Q: What does GGA-PBE give for a sheet of manganese monosulfide?
A: The work function is 4.8 eV.

Q: What does rev-vdW-DF2 give for a sheet of SnZrS2Se2 (remark: doubtful)?
A: The work function is 6.4 eV.

Q: What does GGA-PBEsol give for a sheet of CoCl2 (+1.5% uniaxial strain along a shortest lattice vector, other dimensions held)?
A: The work function is 6.0 eV.

Q: What does r²SCAN give for a sheet of MoTe2?
A: The work function is 4.6 eV.

Q: What does GGA-PBEsol give for a sheet of SnSeTe (on the lattice of MoSeTe) (remark: doubtful)?
A: The work function is 5.2 eV.

Task: estimate the HSE03 result for a sheet of vanadium tungsten selenide VWSe4 (remark: doubtful: this k-mesh is coarse for a metal).
Answer: work function 5.6 eV

Task: estimate the r²SCAN result for a sheet of AuP.
Answer: work function 4.8 eV

Q: What does GGA-PBEsol give for a sheet of ZrHfSe2Te2 (+3% uniaxial strain along a shortest lattice vector)?
A: The work function is 5.1 eV.

Q: What does GGA-PBEsol give for a sheet of HfSnSe2Te2 (+4% uniaxial strain in its plane, at right angles to a shortest lattice vector) (remark: doubtful)?
A: The work function is 5.6 eV.

Q: What does r²SCAN give for a sheet of ferrous selenide (remark: doubtful)?
A: The work function is 4.5 eV.

Task: estimate the GGA-PBE result for a sheet of titanium(IV) telluride.
Answer: work function 4.9 eV

Q: What does GGA-PBEsol give for a sheet of TaPtS3Se (-1% biaxial strain in its plane) (remark: doubtful)?
A: The work function is 5.0 eV.

Q: What does r²SCAN give for a sheet of TiMo2S4Se2 (remark: doubtful)?
A: The work function is 5.9 eV.

Q: What does GGA-PBE give for a sheet of hafnium vanadium selenide HfVSe4?
A: The work function is 5.3 eV.

Task: estimate the LDA result for a sheet of vanadium niobium selenide VNbSe4.
Answer: work function 5.7 eV

Q: What does GGA-PBE give for a sheet of copper(II) oxide (on the lattice of SnO)?
A: The work function is 4.0 eV.

Task: estimate the GGA-PBE result for a sheet of titanium tin selenide TiSnSe4.
Answer: work function 5.7 eV

Q: What does GGA-PBE give for a sheet of molybdenum rhenium selenide MoReSe4?
A: The work function is 4.3 eV.

Q: What does r²SCAN give for a sheet of molybdenum vanadium sulfide MoVS4 (+1% uniaxial strain in its plane, at right angles to a shortest lattice vector)?
A: The work function is 6.1 eV.

Q: What does RPBE+SOC give for a sheet of TaSnTe4?
A: The work function is 4.7 eV.

Q: What does GGA-PBE give for a sheet of tantalum niobium telluride TaNb2Te6?
A: The work function is 4.7 eV.

Q: What does r²SCAN give for a sheet of tungsten molybdenum rhenium sulfide WMoReS6 (-2.4% uniaxial strain in its plane, at right angles to a shortest lattice vector)?
A: The work function is 4.1 eV.

Task: estimate the GGA-PBE result for a sheet of Mo2Nb2S5Se3.
Answer: work function 5.7 eV

Task: estimate the LDA result for a sheet of tantalum tungsten telluride TaWTe4.
Answer: work function 5.1 eV